Simulation summary

DFT-PBEsol run on a-SiO2 (4.1 OH/nm²), band of the Si-O stretch of O bonded to Hf and Si (mixed with the motion of the slab's own bonds; one mode per cell) at the reacting site after the step O-H* + HfCl4 → O-HfCl3* + HCl, 1.5 nm² surface cell (remark: not checked against measurements; one small patch, and a learned potential made the glass; the product may have lower forms) finished: infrared intensity per cell for polarization perpendicular to the surface = 270 km/mol